[PBEsol ΔSCF on HSE06 geometries] Si(001)–Si3N4 interface, Si atom (bonded to 3 Si at 2.43 to 2.50 Å; 2.5 Å from the defect's centre; 2.0 Å into the Si from the interface) at a Si vacancy with added 2 H (charge -1; spin moment 1 μB; 4.3 Å into the Si from the interface) in a stack (remark: atoms' shifts narrowly missed their lab check; one small model of the interface; the frozen core made Si's shifts 12% too large in test molecules): initial-state Si 2p CLS vs. the mean line of the defect-free Si interior = -0.14 eV, screening contribution to the Si 2p binding-energy shift with respect to the average inside the silicon without the defect = -0.33 eV
[scalar-relativistic CCSD(T)] isolated neutral Ag–Re atom pair, lowest electronic state found, relative to the separate atoms (remark: not checked against measurements): interaction energy at a separation of 0.4 Å = 7896.3 eV, interaction energy at a separation of 1 Å = 257.5 eV
[r2SCAN+rVV10//rev-vdW-DF2] reaction Ru(EtCp)(dmpd)* → Ru(EtCp)* + dmpd* on Ru(10-15), dmpd: 2,4-dimethylpentadienyl (remark: the same calculation in rev-vdW-DF2 missed its lab check; the barrier may be far too high, as the path may not begin at the reactant's lowest pose): forward barrier E_a,fwd, referenced to the adsorbed reactant = 0.57 eV, E_a,app (from the gas-phase reactant) = -4.13 eV
[transition-state theory on rev-vdW-DF2//r2SCAN+rVV10] silicon (100) surface, 2×1 dimer reconstruction, with one hydrogen atom on each dimer atom, Si2Cl6 adsorbed, 1.18 nm² cell, gas at 10 Pa (remark: not checked against measurements): common logarithm of the fraction of sites occupied by the intact molecule at equilibrium at 250 °C, disregarding reactions = -9.7
[ωB97X-D3(BJ)] gaseous Nb(O)H⁻, quartet, anion of: hydridooxoniobium (remark: a ground state's spin is unsure): zero-point energy correction = 0.175 eV
[RPBE on rescaled r2SCAN geometries] cubic CoSi2 in Fm-3m, #225, isolated [110] wire in vacuum, 0.46 nm in diameter,, 5 atoms per repeat, as Co2Si3 (remark: functionals differ widely on its moments): Fermi-level DOS per atom = 0.542 states/(eV atom)
[hybrid DFT (HSE06)] Si dangling bond backed by two Si and one Ge near the interface of the HfO2/SiO2 stack on Si0.75Ge0.25(001) strained to Si, 0.5 Å into the Si0.75Ge0.25 from interface 1, the upper (001) face of Si0.75Ge0.25 against SiO2 (remark: one site in one model; this method failed its lab check on Si and SiC): effective correlation energy U_eff at charge state 0 = 0.65 eV
[hybrid DFT (HSE06)] MgO in Fm-3m, interstitial H next to interstitial H, charge +1, spin 1/2, about D2h symmetry, nucleus: O with 1 H at 1.11 Å and 4 Mg at 2.02 to 2.14 Å, with the most spin, mean of 2 alike (remark: this charge is never the stable one): principal component of A(¹⁷O) with the smallest absolute value = -152 MHz, ¹⁷O principal hyperfine coupling constant (middle by magnitude) = -152 MHz, oxygen-17 hyperfine interaction tensor eigenvalue farthest from zero = -269 MHz, core spin-polarisation contribution to A_iso(¹⁷O) = 30.5 MHz
[rev-vdW-DF2] α-quartz SiO2(0001) with 9.7 geminal silanols per nm², ordered monolayer of the silanetriol C12H25F3O3Si (O-H* + R-Si(OH)3 → O-Si(OH)2R* + H2O, R = 12,12,12-trifluorododecyl), 3.25 molecules per nm², 2 per cell (remark: not checked against measurements; the silanes aren't cross-linked): ΔE_rxn per molecule (vs uncoated surface + gas, negative if favourable) = -1.42 eV, ΔE_rxn per unit area (vs uncoated surface + gas, negative if exothermic) = -4.6 eV/nm²
[ωB97X-D3(BJ)] gaseous B(NMe2), name: (dimethylamido)boron: Hirshfeld charge of the boron atom = -0.08 e, sum of Hirshfeld atomic charges in the dimethylamido ligand = 0.08 e
[ωB97M-V//r2SCAN+rVV10] (111) CaF2 surface, reaction Ca* + 2 F* + SiCl4(g) → Ca vacancy + CaFCl(g) + SiFCl3(g) at a top Ca atom (originally bonded to 7 F), 1.52 nm² cell (remark: r2SCAN+rVV10 missed its lab check on which materials etch): overall reaction energy per atom removed = 5.84 eV
[scalar-relativistic MP2] isolated neutral Sc–Xe atom pair, lowest electronic state found, head-on collision, by centre-of-mass energy (remark: not checked against measurements): classical turning point at 1000 eV = 0.614 Å, classical turning point at 3000 eV = 0.4251 Å
[PBEsol on r2SCAN geometries] cubic Nb in Im-3m, #229, Nb-site Mn at the energy barrier top for 1/2[1-11] shear on (110) (remark: not checked against measurements; this method finds another magnetic state): E_seg at the site nearest the fault plane, negative for binding = 0.053 eV, segregation energy at the lowest-energy site near the fault (negative = bound) = -0.012 eV
[PBE0-D3(BJ)] gaseous Sn(iPrCp)2: closest Sn-C separation between the central atom and its ligands = 2.568 Å, upper end of the range of central Sn to ligand C distances = 2.844 Å, q(Sn) of the central atom, IAO = 0.74 e, atoms-in-molecules (AIM) charge of the central Sn atom = 1.01 e
[r2SCAN with semicore states] amorphous InGaZnO_x (In/Ga/Zn molar ratio 5/1/3), O atom (bonded to 3 In and 1 Zn at 2.00 to 2.16 Å), defect-free, quenched sample 1 (remark: such values missed their lab check; a learned potential made the glass): ¹⁷O quadrupole coupling constant (C_Q) = -1.33 MHz
[r2SCAN+rVV10] substitutional Se on the Mo site in freestanding 2H-MoSe2 monolayer (remark: an unsure charge correction; such values missed their lab check): (−/2−) double acceptor level above the valence band = 2.18 eV, (−/2−) double acceptor level below the conduction band = -0.61 eV, (-1/-2) transition level referenced to vacuum = -3.40 eV
[harmonic transition-state theory on RPBE//rev-vdW-DF2] the reaction HF* → F* + H* on Si-terminated MnP-type RhSi(011) (axes b < a < c): log₁₀ of the forward rate constant k_f (s⁻¹) at 200 °C = 9.5, log₁₀ of the forward rate constant k_f (s⁻¹) at 300 °C = 9.8, log₁₀ of the forward rate constant k_f (s⁻¹) at 400 °C = 10.1, log10 k_b (s⁻¹ per site, unit coverages) at 300 °C = -2.1, log10 of the reactive sticking probability at 300 °C = -3.1
[ωB97M-V/C-PCM//B3LYP-D4] aqueous oxidation of the Ge-H bond of GeH(GeH3)2-H (a cluster model of germanium) by H2O2 with H3O⁺, 3 further explicit waters, etchant at 1 mol/L, its parts already together, one-step oxidation (remark: this method missed its lab check; the change with temperature is unreliable; ωB97M-V's barriers for Ge and SiGe are far above those from measured etch rates): per-bond log10 TST rate (rate in s⁻¹) for 1 M preassociated etchant at T = 80 °C = -8.3
[r2SCAN+rVV10] hydroxyl-terminated α-Al2O3(0001), 15.3 bridging OH per nm², reaction O-H* + ZrCl4 → O-ZrCl3* + HCl (first ligand exchange), 1.37 nm² cell: ZPE shift of the forward reaction barrier, from the adsorbed state = -0.15 eV, ΔZPE of the transition state relative to the separated reactants = -0.12 eV, ZPE(adsorbed state before reaction) − ZPE(separated reactants) = 0.03 eV
[rev-vdW-DF2//r2SCAN+rVV10] Ta(110) at a terrace loading of 3.3 Cl/nm², etch step *TaCl3 + *Cl → TaCl4(g) (the Ta is an adatom, and takes Cl from the terrace), 1.23 nm² cell (remark: not checked against measurements; the open-shell product is less sure): reaction energy to the separated products = 4.90 eV, energy to desorb the gaseous product from its lowest-energy adsorbed form found = 4.55 eV
[transition-state theory on r2SCAN+rVV10] clean Si(001)-(2×1) with a subsurface P atom under the reaction site, reaction SiH4(g) → SiH3* + H* (dissociative adsorption) at the two atoms of one dimer (bare Si and bare Si), 2.36 nm² cell (remark: this method missed its lab check on barriers): base-10 logarithm of the per-site rate (s⁻¹, per free site) of barrier crossing from the gas at 1 Torr and 400 °C = 3.2, base-10 logarithm of the per-site rate (s⁻¹, per free site) of barrier crossing from the gas at 1 Torr and 600 °C = 3.2, base-10 logarithm of the per-site rate (s⁻¹, per free site) of barrier crossing from the gas at 1 Torr and 800 °C = 3.2, base-10 logarithm of the per-site rate (s⁻¹, per free site) of barrier crossing from the gas at 1 Torr and 1000 °C = 3.2, base-10 logarithm of the rate constant (s⁻¹) at 400 °C, with the adsorbed state as the initial state = 10.2, base-10 logarithm of the rate constant (s⁻¹) at 600 °C, with the adsorbed state as the initial state = 10.6
[DFT (r2SCAN)] oxygen vacancy (V_O) close to the interface between amorphous SiO2 and amorphous InGaZnO4 (model 2), 1.8 Å into the amorphous SiO2 from interface 1, total charge 0, reaction: Si-Si + HCl → Si-Cl + H-Si (remark: one path at one site in one model; may include a change elsewhere in the stack; only H's modes are counted, with one too many at the saddle; not checked against measurements): change in forward barrier height due to zero-point energy, for hydrogen = -0.070 eV, zero-point energy of the transition state minus that of the reactant state, with deuterium = -0.050 eV, ZPE correction to the reverse activation energy (H) = -0.111 eV, ZPE(transition state) − ZPE(final state) for deuterium = -0.078 eV, ΔZPE of reaction for H = 0.041 eV, ΔZPE of reaction for D = 0.029 eV
[DFT-LDA] wurtzite AlN with 16.7% Y on the cation sublattice, (0001) film at -2% biaxial strain, one quasi-random Al40Y8N48 cell (remark: not checked against measurements): ε_11^S (static, ⊥ c) = 9.36, clamped static relative permittivity along the c axis = 11.18
[ωB97M(2)//PBE0-D3(BJ)] the gas-phase reaction P(OEt)3 → PH(OEt)2 + MeCHO (remark: not checked against measurements): ΔH‡_298K for a single step = 262.1 kJ/mol
[PBEsol + non-self-consistent spin-orbit coupling on rescaled r2SCAN geometries] cubic Ir in Fm-3m, #225, free-standing (111) slab, 1.78 nm thick,, 8 atomic layers, with 7.8 O atoms/nm² adsorbed in an ordered layer on the top face, 300 K, current along [1-21] (remark: not checked against measurements): ballistic conductance per unit width for a Fermi level shift of -0.2 eV = 32.0 G₀/nm, ballistic conductance per unit width for a Fermi level shift of -0.1 eV = 31.3 G₀/nm, ballistic conductance per unit width for a Fermi level shift of +0.1 eV = 30.5 G₀/nm, ballistic conductance per unit width for a Fermi level shift of +0.2 eV = 30.7 G₀/nm
[rev-vdW-DF2 on r2SCAN+rVV10 geometries] a-BN with sp² hybridization, one Kr atom, at one cell's bottleneck, in a ring of 7 B and 7 N atoms, centred 0.92 Å from the nearest atom of the undisturbed glass, closest contact Kr to B 1.93 Å (remark: not checked against measurements; the glass is a bond-switching model; bonds of the glass change): gas permeation barrier, taken as the maximum insertion energy along the easiest path through the glass with respect to the free gas = 6.19 eV, overall diffusion barrier along the optimal minimum-energy path (MEP) through the glass, referenced to the lowest-energy site = 6.43 eV
[r2SCAN+rVV10] AlMe2Cl adsorbed on bare C54-TiSi2(001), coverage 0.64 per nm², reacted: its Cl on 1 Ti, 2 of its C on 1 Ti, its Al on 2 Si and 2 Ti, 2 of its H on 1 Ti, inserted into a surface bond, and in the surface 2 Si-Si and 2 Si-Ti bonds opened and 1 Si-Ti and 1 Si-Si bonds formed (remark: not checked against measurements; the thin slab distorts; counts from the monomer, though the vapour can be largely dimers; the surface is metastable, as it has a lower form; other products may be lower): reactive chemisorption energy, gas-phase reference (negative = exothermic) = -2.40 eV
[LAK on r2SCAN geometries] amorphous InGaZnO_x (In/Ga/Zn molar ratio 5/1/6), O atom (bonded to 2 In and 2 Zn; 2.77 Å from the defect) at an O vacancy holding one H (charge -1; as H on metal; the missing O was bonded to 2 In and 2 Zn; nearest metals Zn at 1.9 Å, In at 2.1 Å, In at 2.1 Å, Zn at 2.5 Å and In at 3.2 Å) (remark: such values missed their lab check; a learned potential made the glass; it may ionize in a larger cell; metals trap two of the electrons, and in HSE06 such forms are almost never as stable as charge +1): ¹⁷O quadrupole coupling constant (C_Q) = 1.82 MHz
[r2SCAN on r2SCAN+rVV10 geometries] a free-standing (001) film of 6 cation layers cut from polar orthorhombic (Pca21) HfO2, polar axis c, 1×2 cell, with 2 × (OH⁻ added on the positive face and H⁺ added on the negative face), doped with 1 Ta for Hf and 1 N for O per 52 Å² cell, dopants in the outermost cation layer at the polarization's positive face (remark: the same calculation in r2SCAN+rVV10 missed its lab check; includes a lasting rearrangement of the host): segregation energy from the film's middle (negative if favorable) = -1.27 eV per Ta
[DFT (r2SCAN)] m-HfO2, H_i-H_i, charge 0, C1 symmetry, local vibrational mode: the 2nd highest of 4, a rattling of H2 mixed with its rotation, which is far from harmonic: ν_harm = 1249 cm⁻¹, wavenumber ν̃ in the harmonic approximation for ²H on both H sites of the defect = 892 cm⁻¹
[transition-state theory on r2SCAN+rVV10] a-TiO2 with an OH site density of 4.1 sites/nm², reaction C3H9OSi* + H2O → C3H10OSi + OH* at a full inhibitor layer of (dimethylamino)trimethylsilane (bound by SiMe3(NMe2) + H* → SiC3H9* + C2H7N; 3.4 per nm²), 1.46 nm² cell, gas at 10 Pa (remark: this method missed its lab check on layers' densities and losses; one patch of a glass that a learned potential made): log10 of the site-normalised net rate (s⁻¹) at 150 °C, parallel reactions not considered = -2.0, log10 of the site-normalised net rate (s⁻¹) at 250 °C, parallel reactions not considered = -1.5, log10 of the site-normalised net rate (s⁻¹) at 350 °C, parallel reactions not considered = -1.1, log10 of the site-normalised net rate (s⁻¹) at 450 °C, parallel reactions not considered = -0.8
[CCSD(T)//PBE0-D3(BJ)] gas-phase reaction Si(nPr)(OMe)3 → SiH(nPr)(OMe)2 + HCHO (remark: not checked against measurements): ΔH‡_298K for a single step = 308.7 kJ/mol